When a neutral Se vacancy (site 4 of 4) in Pb5Sn2Se7 (space group Immm) (28-atom cell, from the pure elements) is calculated with r²SCAN+rVV10 (remark: doubtful: it includes the strain energy of another functional's geometry), the formation energy is 2.7 eV. When a neutral Te-on-Hg antisite defect in HgRbCsTe (space group F-43m) (32-atom cell, from the pure elements) is calculated with HSE06 (remark: doubtful: it includes the strain energy of another functional's geometry), the formation energy is 1.1 eV. When a neutral In-on-Te antisite defect (site 1 of 3) in In8Te3Se2S3 (space group Cm) (48-atom cell, from the pure elements) is calculated with PBEsol, the formation energy is 0.4 eV. When the neutral F vacancy (3-fold site) in Cs2SbOF5 (space group I4mm) (36-atom cell, from the pure elements) is calculated with r²SCAN, the formation energy is 4.5 eV. When the neutral Ga vacancy (next to 1 As and 3 P) in GaIn2P2As (space group Pm) (24-atom cell, from the pure elements) is calculated with PBEsol (remark: doubtful), the formation energy is 3.8 eV. When a neutral Th-on-K antisite defect (site 2 of 2) in SnThK2Se4 (space group P2/m) (32-atom cell, from the pure elements) is calculated with r²SCAN, the formation energy is 2.5 eV. When a neutral Si interstitial in ZrNi5Si (space group P4/mmm) (28-atom cell, from the pure elements) is calculated with LDA (remark: doubtful: it includes the strain energy of another functional's geometry), the formation energy is -1.0 eV. When the neutral Sr vacancy in SrH2S2 (space group P-3m1) (45-atom cell, from the pure elements) is calculated with vdW-DF-C09 (remark: doubtful: it includes the strain energy of another functional's geometry), the formation energy is 7.9 eV. We ran HSE06 on a neutral Ru-on-Ta antisite in Hf3TaRu2 (space group P4/mmm) (24-atom cell, from the pure elements) (remark: doubtful: it includes the strain energy of another functional's geometry) and found that its formation energy is -1.1 eV. When the neutral Si vacancy (4-fold site) in Au4MgBa2Si3 (space group P-4m2) (40-atom cell, from the pure elements) is calculated with PBEsol, the formation energy is 1.3 eV. We ran r²SCAN+D3(BJ)-ATM on a neutral Ga-on-Al antisite defect in AlGa2ScN4 (space group Amm2) (32-atom cell, from the pure elements) and found that its formation energy is 1.8 eV. When a neutral native Pd interstitial in Pd4SrSi2 (space group P42/mnm) (28-atom cell, from the pure elements) is calculated with r²SCAN+rVV10 (remark: doubtful: it includes the strain energy of another functional's geometry), the formation energy is 2.4 eV.